DFT results

Neutral germanium on the selenium site in Tl2CdGeSe4 (No. 121) (supercell size: 32 atoms, reference: pure elements) was studied in DFT (r2SCAN), where its formation energy equals 2.9 eV.

Neutral indium on the yttrium site (next to 2 In and 4 Se) in Y5InSe4 (No. 87) (supercell size: 30 atoms, reference: pure elements) was studied in r²SCAN+SOC (remark: doubtful: it includes the strain energy of another functional's geometry), where its formation energy equals 2.5 eV.

Within hybrid DFT (HSE06), a neutral vacant scandium site (site 1 of 3) in Sc3InGa2N6 (No. 38) (supercell size: 24 atoms, reference: pure elements) (remark: doubtful: it includes the strain energy of another functional's geometry) is found to have a formation energy of 10.8 eV.

Within r²SCAN+rVV10, a neutral vacant gold site in Ba2AuO2I (No. 166) (supercell size: 24 atoms, reference: pure elements) (remark: doubtful: it includes the strain energy of another functional's geometry) is found to have a formation energy of 2.3 eV.